Calculated properties

We ran GGA-PBE on cubic ordered Sn0.125Si0.375Ge0.5 in P-43m and found that its lowest Γ-point phonon frequency excluding acoustic modes (imaginary reported as negative) is 74.64 cm⁻¹.
We ran GGA-PBE on CoNiTe2 in P-3m1 (at 20 GPa) and found that its lowest Γ-point phonon frequency excluding acoustic modes (imaginary reported as negative) is 135.7 cm⁻¹.
When monoclinic ordered MgS0.25Se0.5Te0.25 in Pm is calculated with PET-OMat-S (machine-learned potential), the lowest Γ-point phonon frequency excluding acoustic modes (imaginary reported as negative) is 47.36 cm⁻¹.
When B3 ZnO (-4.5% (110) biaxial strain) is calculated with WC, the lowest Γ-point phonon frequency excluding acoustic modes (imaginary reported as negative) is 397.6 cm⁻¹.